First-principles data

InGa$_{3}$Sb$_{3}$As in No. 186 by r2SCAN+rVV10 → net magnetization 0.00 μ_B/atom
CaTi$_{4}$O$_{6}$ in No. 63 by r2SCAN → net magnetization 0.00 μ_B/atom
Y$_{6}$Zr$_{3}$N$_{8}$F$_{2}$ in No. 2 by r2SCAN+rVV10 → net magnetization 0.00 μ_B/atom
Hf$_{4}$Ta$_{2}$Mo$_{4}$Pb$_{3}$ in No. 123 by r2SCAN → net magnetization 0.00 μ_B/atom
NaAgMgGeO4 in Pc by r2SCAN → net magnetization 0.00 μ_B/atom
B$_{2}$TeO$_{6}$ in No. 2 by r2SCAN+D4 → net magnetization 0.00 μ_B/atom
SrNb$_{2}$O$_{4}$ in No. 62 by r2SCAN (remark: the magnetic order is undecided) → net magnetization 0.00 μ_B/atom
CsLi$_{3}$Si$_{4}$O$_{10}$ in No. 12 by r2SCAN+rVV10 → net magnetization 0.00 μ_B/atom
Zn$_{2}$(NH$_{2}$)F$_{3}$ in No. 59 by HSE06 → net magnetization 0.00 μ_B/atom
TmLuO2(O2) in P2/m by r2SCAN+rVV10 (remark: 4f moments left out) → net magnetization 0.00 μ_B/atom
CsBi6Hf15N12 in P-31m by r2SCAN → net magnetization 0.00 μ_B/atom
Mg$_{2}$Pt$_{13}$Ag$_{5}$ in No. 160 by r2SCAN → net magnetization 0.00 μ_B/atom
CsYScThTe$_{2}$ in No. 99 by r2SCAN → net magnetization 0.00 μ_B/atom
KRu$_{2}$S$_{2}$ in No. 139 by r2SCAN → net magnetization 0.00 μ_B/atom
Th$_{4}$MnFe$_{3}$Si$_{4}$ in No. 111 by r2SCAN → net magnetization 0.04 μ_B/atom
GaAlGeO$_{5}$ in No. 62 by HSE06 → net magnetization 0.00 μ_B/atom
KAgGa$_{2}$O$_{4}$ in No. 7 by HSE06 → net magnetization 0.00 μ_B/atom
CaBi2O4 in C2/m by r2SCAN+rVV10 → net magnetization 0.00 μ_B/atom
Sc8ThGe2S8 in P2/m by r2SCAN → net magnetization 0.00 μ_B/atom
Sb2Te3 in P21/c by r2SCAN+rVV10 → net magnetization 0.00 μ_B/atom
211 MAX phase Hf$_{2}$AlC by r2SCAN → net magnetization 0.00 μ_B/atom
Zr$_{8}$Nb$_{8}$SnSb$_{7}$ in No. 99 by r2SCAN → net magnetization 0.00 μ_B/atom
zinc hexafluorosilicate (ZnSiF$_{6}$) in No. 148 by r2SCAN → net magnetization 0.00 μ_B/atom
PbTiTeO$_{6}$ in No. 149 by r2SCAN → net magnetization 0.00 μ_B/atom